[HSE06 hybrid DFT] nitrogen vacancy near the SiO2/GaN(1-100) interface, GaN side of interface 1, d = 0.5 Å, NN = 3 Ga + 1 Si (remark: one site in one model): total spin magnetic moment (q = +2) = 1 μB, min. Si-Ga distance across vacancy (charge state +2) = 3.01 Å, peak single-atom spin from Hirshfeld population analysis, on Ga, in the +2 charge state = 0.34 μB
[r2SCAN+rVV10] zinc-blende CdTe [F-43m], palladium atom occupying a cadmium lattice site (remark: the spin is unsure): on-site magnetic moment of Pd in the -1 charge state, integrated over the PAW sphere = 0.45 μB
[PBEsol on r2SCAN geometries] tetragonal Ta4N5 [I4/m], iridium atom occupying a tantalum lattice site, Δμ_i ≤ 0 and vacancy E_f ≥ 0 as the only bounds on the rich limits, no limits from other compounds (remark: not checked against measurements): Ir impurity formation energy in the Ta-rich limit, referenced to bulk Ir = 5.93 eV, Ir impurity formation energy in the N-rich limit, referenced to bulk Ir = 3.09 eV
[r2SCAN ΔSCF on r2SCAN+rVV10 geometries] clean monoclinic HfO2(001) slab, Cl atom (bonded to Al, and to 2 Hf of the surface; Cl-Al 2.39 Å, Cl-surface Hf 2.53 to 2.80 Å) of intact adsorbed AlCl3, adsorption density 0.95 nm⁻² (remark: its lab check passed, but had no case like this; the surface is metastable, as it has a lower form; at best metastable, as a reacted form is lower): Cl 2p3/2 binding energy (referenced to the vacuum level of the adsorbate-free surface, calibrated to one measured line) = 204.76 eV
[HSE06 on r2SCAN geometries] a-InGaO (In:Ga = 1:5), In atom (bonded to 6 O; to 5 O without the defect; 2.57 Å from the defect) at interstitial H (charge +1; as a hydroxyl; nearest metals Ga at 2.5 Å, In at 2.6 Å, Ga at 2.6 Å, In at 2.6 Å and Ga at 2.7 Å) (remark: such values missed their lab check, which had only other elements; a learned potential made the glass): ¹¹⁵In NQCC (C_Q) = 223 MHz
[rev-vdW-DF2] bare Ir(111) substrate, ordered monolayer of the sulfonic acid C18H38O3S (R-SO3H → RSO3* + ½ H2, R = octadecyl), Γ = 4.49 molecules nm⁻², 2/cell: tail gauche bond count = 0 per cell, mean molecule–substrate bond count = 2.5 per molecule, average adsorbate–substrate bond length d(O–Ir) = 2.20 Å
[r2SCAN meta-GGA] single N-for-O substitution in an amorphous oxide with cation composition In:Ga:Zn = 5:1:6, O site with d(O–Ga) = 1.82 Å, d(O–Zn) = 1.85 Å, d(O–In) = 2.06 Å in the defect-free cell (remark: a learned potential made the glass; not checked against measurements, and a related check on crystals missed; the RPA puts such levels lower in energy; one site in one model): trap depth E_c − E_t (+/-) = 0.21 eV
[DD-r2SCAN] α-GaN, iron interstitial defect, total magnetic moment 5 μB for q = +3 and 4 μB for q = +2 (remark: such values missed their lab check): 0 K emission peak width (FWHM) for capture of a CBM electron by the +3 charge state = 0.37 eV
[DFT (PBEsol)] anatase TiO2:Mg,Sb (4 Mg and 8 Sb at Ti sites, 12-formula-unit cell), lowest-energy ordering found, mechanically free, monoclinic Cm, ideal anatase axes chosen so that a ≤ b (remark: not checked against measurements): a-axis lattice constant = 3.941 Å, b = 3.943 Å, unit-cell dimension c = 9.881 Å, unit-cell volume per formula unit (V/Z) = 38.38 Å³, maximum deviation of the cell angles from 90° = 0.3 °
[HSE06 hybrid DFT] regular O atom (as a self-trapping site) near the interface of amorphous HfO2 on amorphous SiO2, 4.6 Å from interface 2 in a-HfO2, coordinated by 2 Hf (remark: one site in one model; shallow levels aren't counted; the defect moves or rebonds away from this site; a charge that is stable in HSE06 wasn't tried in r2SCAN): most stable defect charge state with the Fermi energy at the amorphous HfO2 valence-band edge = 3 e, stable charge state at the CBM of amorphous HfO2 = 0.00 e
[DFT (PBEsol)] α-cristobalite SiO2(101) with 4.9 single silanols per nm², band of the O-H stretch of hydrogen-bonded OH bonded to Hf (one mode per cell) at the reacting site after the step O-Hf(C5H5)2Cl* + H2O → O-Hf(C5H5)2(OH)* + HCl (earlier: HfCp2Cl2 binds at O-H and loses Cl as HCl), 1.6 nm² cell (remark: another conformer than in r2SCAN+rVV10; the product may have lower forms): mean internuclear distance r of the bonds taking part in the stretch = 0.981 Å
[r2SCAN+rVV10] adsorbate-free Co(0001), reaction SiH3(NiPr2) → SiH3* + NiPr2* (dissociative adsorption), 0.84 nm² simulation cell (remark: not checked against measurements; crowded by its periodic images): reaction energy from separated reactants to product = -2.21 eV
[r2SCAN+rVV10] hydroxylated hexagonal La2O3(0001), with 10.0 OH per nm², surface O atom (bonded to H and 2 La; 0.2 Å above the adsorbate-free surface's top heavy atom) beside reacted XeF2 (split into Xe (with no bond to the surface) and 2 × F (on La)), coverage 0.83 per nm² (remark: one of several forms of this termination; the surface is metastable, as it has a lower form; other products may be lower): d(O–H) = 0.96 Å, distance from O to its nearest bonded La neighbour = 2.43 Å, maximum O–La bond length = 2.46 Å
[HSE06 on r2SCAN geometries] amorphous indium gallium zinc oxide with an atomic ratio of In:Ga:Zn = 1:2:1, Zn atom (bonded to 4 O at 1.95 to 2.07 Å), quenched, defect-free, sample ID 5 (remark: such values missed their lab check; a learned potential made the glass): ⁶⁷Zn quadrupole coupling constant (C_Q) = -21.6 MHz
[r2SCAN+rVV10] adsorbate-free Al(111), C atom (bonded to 2 O, and to Al of the surface) of intact adsorbed CO2, adsorption density 0.91 nm⁻² (remark: at best metastable, as a reacted form is lower): d(C–O) = 1.30 Å, r(C_ads–Al_surf) = 2.06 Å, height z (z = 0 at the top heavy atom of the adsorbate-free surface) = 1.6 Å
[PBE0-D3(BJ)/SMD//B3LYP-D4] SiH(OH)2-NHSiH3 + 2 HF reaction in water (Si–N cleavage, silicon nitride cluster model), 3 extra explicit H2O, [preassociated etchant] = 1 M, associative mechanism (remark: this method missed its lab check; the change with temperature is unreliable; ωB97M-V's Si-N barriers are far below those from measured etch rates): lg(k/s⁻¹) per bond from Eyring theory at 80 °C and c(preassociated etchant) = 1 mol/L = 4.3